With DFT-r2SCAN, we obtain for Sr2Au2AsP (Amm2) (remark: doubtful: it includes the strain energy of another functional's geometry) a ΔH_mix relative to SrAuP (Cmc21) and SrAuAs (Cmc21) of 1.287 meV/atom.